DFT results

formula; case; theory; remark; ΔE vs. stoichiometric interface (ref. O2, 0 K, no correction) [eV per O removed]
a shorted capacitor of polar (Pca21) Hf0.5Zr0.5O2 (111) between Rh(111) electrodes; 6 cation planes thick, ordered alloy, fcc Rh strained to fit the film, abrupt single-domain model, polarization counted from cubic fluorite, with 1 O removed for each outermost cation at its top interface, polarized away from the top interface; PBEsol on r²SCAN+rVV10 geometries; "not checked against measurements; includes any change in the interface's reconstruction"; 3.37
short-circuited Ir(111)/Hf0.5Zr0.5O2(111)/Ir(111) capacitor with the film in the ferroelectric Pca2_1 phase; 6 cation planes thick, ordered alloy, fcc Ir strained to fit the film, abrupt single-domain model, polarization counted from cubic fluorite, with 1/2 O removed for each outermost cation at its top interface, polarized away from the top interface; LDA on r²SCAN+rVV10 geometries; "not checked against measurements; includes any change in the interface's reconstruction"; 3.29
ferroelectric o-phase (Pca21) Hf0.5Zr0.5O2 (001) layer between two grounded Ta-terminated TaN (111) contacts; 8 cation planes thick, ordered alloy, rock-salt TaN strained to fit the film, abrupt single-domain model, polarization counted from cubic fluorite, with 1 O removed for each outermost cation at its top interface, polarized toward the top interface; r²SCAN+rVV10; "not checked against measurements; an electrode reconstructed; an electrode reconstructed in the reference capacitor; includes any change in the interface's reconstruction"; 5.24